Calculated properties

interstitial H in a stack of amorphous Al2O3 between W(110) electrodes with 6.2 more O per nm², 8.6 Å from the electrode's outer plane at interface 1, in the amorphous Al2O3, 8.8×10¹³ per cm² by LAK (remark: one site in one model) => defect charge state q at the Fermi level of the electrode -1 e
La_Si substitution in the W(110)/amorphous SiO$_2$/W(110) sandwich containing 1.8 extra O per nm², interface 1, a-SiO$_2$ side, 9.5 Å from the electrode's surface plane, site bonded to 4 O, 8.8×10¹³ /cm² by r²SCAN (remark: one site in one model) => defect charge state q at the Fermi level of the electrode -1 e, electrons donated by the defect to the electrode (Bader) -0.39, Bader charge on La 2.20 e, shortest bond distance from the La atom, to a neighboring O 2.22 Å
an O vacancy in a stack of amorphous SiO2 between Ru(0001) electrodes with 1.1 more O per nm², 8.3 Å from the electrode's outer plane at interface 1, in the amorphous SiO2, at a site bonded to 2 Si, 10.5×10¹³ per cm² by HSE (remark: one site in one model; run without spin) => defect charge state q at the Fermi level of the electrode 0.00 e, electrons donated by the defect to the electrode (Bader) 0.00, shortest Si-Si distance across the vacancy 2.35 Å
hydrogen interstitial in an amorphous Al$_2$O$_3$ capacitor stack with Mo(110) electrodes, z = 5.9 Å from the electrode's outer plane, interface 1, within a-Al$_2$O$_3$, 8.9×10¹³ cm⁻² by r²SCAN (remark: one site in one model) => defect charge state q at the Fermi level of the electrode 1 e, electrons donated by the defect to the electrode (Bader) 0.31, Bader charge on H 0.59 e, shortest bond distance from the H atom, to a neighboring O 0.970 Å
O vacancy in a sandwich of amorphous Al$_2$O$_3$ between TaN(001) electrodes, interface 1, a-Al$_2$O$_3$ side, 5.2 Å from the electrode's surface plane, site bonded to 3 Al, 8.0×10¹³ /cm² by r²SCAN (remark: one site in one model) => defect charge state q at the Fermi level of the electrode 0.00 e, electrons donated by the defect to the electrode (Bader) 0.05, shortest Al-Al distance across the vacancy 2.42 Å
O vacancy in an Mo(110)/monoclinic HfO$_2$(010)/Mo(110) stack with 5.6 more O per nm², site in the monoclinic-phase HfO$_2$ film with 4 Hf bonds, 6.9 Å from the electrode's outermost plane at interface 2, 9.4×10¹³ cm⁻² by r²SCAN (remark: one site in one model) => defect charge state q at the Fermi level of the electrode 0.00 e, electrons donated by the defect to the electrode (Bader) 0.00, shortest Hf-Hf distance across the vacancy 3.36 Å
O vacancy in a stack of monoclinic HfO$_2$(010) sandwiched between W(110) electrodes, site in the monoclinic-phase HfO$_2$ film with 3 Hf bonds, 7.0 Å from the electrode's outermost plane at interface 2, 9.4×10¹³ cm⁻² by HSE (remark: one site in one model; another charge is nearly as low) => defect charge state q at the Fermi level of the electrode 0.00 e, electrons donated by the defect to the electrode (Bader) 0.04, shortest Hf-Hf distance across the vacancy 3.26 Å
O vacancy in an m-HfO$_2$(001) stack contacted on both sides by TiN(111) electrodes, site in the monoclinic-phase HfO$_2$ film with 3 Hf bonds, 8.4 Å from the electrode's outermost plane at interface 1, 6.3×10¹³ cm⁻² by LAK (remark: one site in one model) => defect charge state q at the Fermi level of the electrode 0.00 e, electrons donated by the defect to the electrode (Bader) 0.01
H on O's site in a stack of monoclinic ZrO2(010) between TiN(001) electrodes with 5.5 more O per nm², 10.0 Å from the electrode's outer plane at interface 1, in the monoclinic ZrO2, at a site bonded to 3 Zr, 9.2×10¹³ per cm² by LAK (remark: one site in one model) => defect charge state q at the Fermi level of the electrode 1 e, electrons donated by the defect to the electrode (Bader) 0.37, Bader charge on H -0.66 e
O vacancy in a sandwich of amorphous Ta$_2$O$_5$ between TiN(001) electrodes, interface 1, a-Ta$_2$O$_5$ side, 7.4 Å from the electrode's surface plane, site bonded to 2 Ta, 8.6×10¹³ /cm² by r²SCAN (remark: one site in one model; the oxide holds a little charge at the Fermi level) => defect charge state q at the Fermi level of the electrode 0.00 e
O vacancy in a sandwich of amorphous HfO$_2$ between TaN(001) electrodes, interface 1, a-HfO$_2$ side, 9.1 Å from the electrode's surface plane, site bonded to 4 Hf, 8.0×10¹³ /cm² by r²SCAN (remark: one site in one model) => defect charge state q at the Fermi level of the electrode 0.00 e, electrons donated by the defect to the electrode (Bader) -0.02, shortest Hf-Hf distance across the vacancy 3.13 Å
O_i in a supercell of m-HfO$_2$(001) between TaC(001) electrode slabs, defect in the m-HfO$_2$ layer, 7.9 Å away from the electrode's terminating plane at interface 1, at a density of 7.5 × 10¹³ cm⁻² by r²SCAN (remark: one site in one model; the defect moves or rebonds away from this site) => defect charge state q at the Fermi level of the electrode -2 e, electrons donated by the defect to the electrode (Bader) -0.80, Bader charge on O -1.33 e, shortest bond distance from the O atom, to a neighboring Hf 2.03 Å
O vacancy in an orthorhombic-phase Hf$_{0.5}$Zr$_{0.5}$O$_2$ stack with TiN(111) top and bottom electrodes and an additional 5.6 O atoms/nm², o-Hf$_{0.5}$Zr$_{0.5}$O$_2$, interface 2, distance to outer electrode plane 6.7 Å, first shell 2 Hf + 2 Zr, 6.3×10¹³/cm² by r²SCAN (remark: one site in one model; the oxide holds a little charge at the Fermi level) => defect charge state q at the Fermi level of the electrode 0.00 e
Mo on Si's site in a stack of amorphous SiO2 between Mo(110) electrodes with 1.8 more O per nm², interface 1, a-SiO$_2$ side, 9.1 Å from the electrode's surface plane, site bonded to 4 O, 8.9×10¹³ /cm² by HSE (remark: one site in one model) => defect charge state q at the Fermi level of the electrode 0.00 e, electrons donated by the defect to the electrode (Bader) -0.03, shortest bond distance from the Mo atom, to a neighboring O 1.86 Å, Bader charge on Mo 2.36 e
interstitial H in a stack of amorphous HfO2 and amorphous SiO2 between TiN(001) electrodes with 1.7 more O per nm², 10.9 Å from the electrode's outer plane at interface 1 (with the amorphous HfO2) and 1.4 Å from the boundary between the oxides, in the amorphous HfO2, 8.6×10¹³ per cm² by LAK (remark: one site in one model; the charge is unsure) => defect charge state q at the Fermi level of the electrode -1 e
Hf site occupied by La in a stack of amorphous HfO$_2$ between two Ti$_3$AlC(001) contacts, interface 1, a-HfO$_2$ side, 9.3 Å from the electrode's surface plane, site bonded to 7 O, 7.2×10¹³ /cm² by LAK (remark: one site in one model) => defect charge state q at the Fermi level of the electrode -1 e, electrons donated by the defect to the electrode (Bader) -0.09, Bader charge on La 2.15 e